triclinic Zr$_{3}$Se$_{2}$S$_{4}$ in P$\bar{1}$, isolated sheet, 2 layers thick by DFT-LDA → CBM depth below vacuum 5.54 eV